DFT results

## monoclinic In$_{2}$Ga$_{4}$As$_{5}$Sb (No. 5), tellurium substituting for arsenic (Te$_\text{As}$) (site 1 of 3), 1 of 10 replaced
r2SCAN results
a-axis lattice constant: 17.75 angstrom
unit-cell edge length b: 5.993 angstrom
c lattice constant: 5.968 angstrom
mean dopant–neighbour distance over the 4 closest atoms: 2.780 angstrom
ΔV$_{atom}$/V$_{atom}$: 3.604 %

## orthorhombic Cs$_{2}$RbMnO$_{4}$(100) surface (No. 44), 15.7 Å thick
MACE-MPA-0 (machine-learned potential) results
specific surface energy: 0.33 J/m^2

## Sc2NiIn (P4/mmm), (110) surface, 11.2 Å film
MACE-MPA-0 (machine-learned potential) results
specific surface energy: 1.02 J/m^2

## orthorhombic CuMnRhSe$_{4}$ (No. 74), antimony substituting for selenium (Sb$_\text{Se}$) (next to 1 Cu, 2 Mn and 1 Rh), 1 of 16 replaced
r2SCAN results
remark: not the ground state
a-axis lattice constant: 7.267 angstrom
unit-cell edge length b: 7.434 angstrom
c lattice constant: 10.36 angstrom
mean dopant–neighbour distance over the 4 closest atoms: 2.621 angstrom
ΔV$_{atom}$/V$_{atom}$: 0.965 %

## Ti3TaC (C2/m), neutral Ta vacancy, 30-atom cell, from the pure elements
optB88-vdW results
remark: doubtful: it includes the strain energy of another functional's geometry
ΔE$_{f}$: 2.36 eV

## HfZrCu2Sn4 (P4mm), Y substituting for Zr, 1 in 4
PBEsol results
near-Fermi-level density of states (DOS, window half-width ≈ 0.4 eV): 0.422 states/eV per atom

## Hg2SiTe4 (I-42m)
PET-MAD-S 1.6 (machine-learned potential) results
isotropic shear modulus μ (Hill approximation): 11.52 GPa
VRH-averaged elastic modulus E: 29.89 GPa
single-crystal elastic constant C11: 34.86 GPa
single-crystal elastic constant C12: 14.42 GPa
single-crystal elastic constant C13: 22.63 GPa
single-crystal elastic constant C33: 34.23 GPa

## Au7Ag2 (P-31m)
SevenNet-l3i5 (machine-learned potential) results
lowest zone-center optical phonon frequency (negative if imaginary): 36.24 cm^-1

## AgOF, (010) thin film, ~10 Å thick, indexed on the ordered crystal's axes, outermost Ag replaced by Au
HSE06 results
theoretical E$_{g}$ (direct): 0.797 eV

## rhombohedral Cs$_{5}$CuBi$_{2}$(11$\bar{2}$0) surface (No. 166), 12.9 Å thick
HSE06 results
electron affinity χ: 1.70 eV

## HfSSe (C2/m), sheet, 5 layers
HISS results
effective mass of electrons: 0.37 m0

## rhombohedral Ti$_{2}$Cr$_{2}$C$_{3}$N (No. 166), neutral vacancy on the carbon sublattice (V$_\text{C}$) (next to 6 Cr), supercell of 32 atoms
PBEsol+DMFT results
largest local d moment surviving at long times in the paramagnet: 0.993 Bohr magnetons
largest instantaneous d-shell magnetic moment: 2.101 Bohr magnetons

## rhombohedral ScFe$_{2}$SnO$_{6}$ (No. 146)
HSE03 results
largest local spin magnetic moment μ$_{spin}$: 4.102 Bohr magnetons

## monoclinic MgAu$_{8}$Ga$_{2}$ (No. 12)
optB88-vdW results
near-Fermi-level density of states (DOS, window half-width ≈ 0.4 eV): 0.262 states/eV per atom

## Ir, (0001) thin film, about 13 Å thick, with palladium in place of the outermost iridium
HISS+SOC results
E$_{vac}$ − E$_{F}$: 4.94 eV

## Lu4Zr3O12 (P-1), neutral Zr vacancy (site 1 of 2), 38-atom cell
PBE0 results
theoretical largest E$_{g}$ near the Fermi energy: 2.862 eV
theoretical E$_{gap}$ (HOMO-LUMO): 2.840 eV
total spin moment per cell: 4 Bohr magnetons
largest local spin magnetic moment μ$_{spin}$: 0.838 Bohr magnetons

## monoclinic Li$_{4}$SeO$_{5}$(001) surface (No. 15), 15.5 Å thick
PBEsol results
IP: 5.45 eV

## trigonal ordered In$_{0.5}$Ga$_{0.5}$S$_{0.75}$Te$_{0.25}$ (No. 156), neutral vacancy on the indium sublattice (V$_\text{In}$) (site 1 of 2), 32-atom simulation cell, with respect to the elemental phases
rVV10 results
remark: doubtful
ΔE$_{f}$: 2.86 eV

## rhombohedral Ti$_{4}$C$_{3}$O (No. 166), neutral vacancy on the titanium sublattice (V$_\text{Ti}$) (next to 3 C and 3 O), 32-atom simulation cell, with respect to the elemental phases
PBEsol results
ΔE$_{f}$: 3.87 eV

## Ruddlesden-Popper Sr3Fe2O6 (I4/mmm)
r2SCAN results
remark: not the ground state
average volume per atom: 13.8 Å^3/atom

## In2Te (C2/m)
HSE06 results
near-Fermi-level density of states (DOS, window half-width ≈ 0.2 eV): 0.175 states/eV per atom

## Cs3AuGe4 (Pmmn), (001) surface, 12.2 Å film
r2SCAN results
specific surface energy: 0.42 J/m^2

## monoclinic Ca$_{2}$Pd$_{2}$In$_{3}$ (No. 12)
PBEsol results
lowest zone-center optical phonon frequency (negative if imaginary): 68.07 cm^-1

## monoclinic ordered Hf$_{0.75}$Ti$_{0.25}$Se$_{1.5}$Te$_{0.5}$ (No. 10), sulfur substituting for tellurium (S$_\text{Te}$), 1 of 4 replaced
r2SCAN+D3(BJ) results
a-axis lattice constant: 6.469 angstrom
unit-cell edge length b: 3.731 angstrom
c lattice constant: 12.63 angstrom
mean dopant–neighbour distance over the 3 closest atoms: 2.517 angstrom
ΔV$_{atom}$/V$_{atom}$: -1.516 %

## rhombohedral VSe$_{2}$H (No. 160)
r2SCAN+D3(BJ) results
theoretical band gap: 0.94 eV

## modified-fluorite RuO$_{2}$, beryllium substituting for ruthenium (Be$_\text{Ru}$), 1 of 8 replaced
vdW-DF-cx results
near-Fermi-level density of states (DOS, window half-width ≈ 0.4 eV): 0.544 states/eV per atom

## Mo2Ge3 (C2/m), (100) surface, 11.1 Å film
HSE06 results
near-Fermi-level density of states (DOS, window half-width ≈ 0.2 eV): 0.305 states/eV per atom

## AgCl6Li2Tl (R3, No. 146)
r2SCAN results
a-axis lattice constant: 6.553 angstrom
c lattice constant: 18.00 angstrom

## MgZnAl4O8 (Amm2)
r2SCAN results
formation energy: -3.00 eV/atom

## Y2CuGa (P4/mmm), (110) surface, 4.9 Å film
r2SCAN+SOC results
near-Fermi-level density of states (DOS, window half-width ≈ 0.2 eV): 1.155 states/eV per atom

## monoclinic Mo$_{3}$S$_{2}$Se$_{4}$ (No. 8)
r2SCAN+D3(BJ) results
average volume per atom: 19.6 Å^3/atom

## cubic UNi$_{4}$Al (No. 216), thallium substituting for aluminum (Tl$_\text{Al}$), 1 of 4 replaced
MS1 results
substitution energy: 1.56 eV